DFT results

Formula; System; Functional; Remark; Result
V_O with added F near the a-HfO2/a-Al2O3 interface; 0.1 Å into the amorphous Al2O3 from interface 1; HISS; "one site in one model; a nearby site is lower; a lower state of another sort isn't counted; includes a wider rearrangement of the stack; not checked against measurements"; fluorine binding energy (positive when bound, relative to the free atom) for a charge-conserving reaction at q = +1 7.38 eV
F-decorated V_N near the interface of h-BN on 1L MoS2; 1.8 Å into the h-BN from interface 1; r2SCAN+rVV10; "one site in one model; includes a wider rearrangement of the stack; its depth differs with its charge; not checked against measurements"; E_b relative to an isolated F atom (positive if bound), E_F at the conduction-band minimum of monolayer MoS2 5.29 eV
V_O with added F near the a-ZrO2/a-Al2O3 interface; 0.1 Å into the amorphous Al2O3 from interface 1; DFT-HSE06; "one site in one model; includes a wider rearrangement of the stack; a lower structure may be missing; not checked against measurements"; "fluorine binding energy (positive when bound, relative to the free atom) for a charge-conserving reaction at q = +2 2.88 eV; binding energy with respect to atomic F (positive = exothermic binding) at E_F = E_V of amorphous ZrO2 3.10 eV; energy gain on capture of a free F atom (positive if bound), Fermi level at the centre of the a-ZrO2 gap 4.85 eV"
C on O's site with added F near the interface of amorphous SiO2 on amorphous InGaZnO4; 1.7 Å into the amorphous InGaZnO4 from interface 1; DFT-r2SCAN; "one site in one model; includes a wider rearrangement of the stack; an unsure charge correction; its depth differs with its charge; not checked against measurements"; "binding energy with respect to atomic F (positive = exothermic binding) at E_F = E_V of amorphous InGaZnO4 2.27 eV; energy gain on capture of a free F atom (positive if bound), Fermi level at the centre of the a-InGaZnO4 gap 3.02 eV; E_b(F) at E_F = E_C of a-InGaZnO4 (vs. free F atom, E_b > 0 means bound) 3.78 eV"
nitrogen dangling bond with three Ga neighbours plus an added F atom, near the interface of SiO2 grown on the polar faces of GaN; 1.1 Å into the GaN from interface 2, the N face, (000-1), of GaN against SiO2; DFT-HSE06; "one site in one model; the site was built around H, so may be tight; a lower structure may be missing; a nearby site is lower; a lower state of another sort isn't counted; not checked against measurements"; fluorine binding energy (positive when bound, relative to the free atom) for a charge-conserving reaction at q = 0 1.44 eV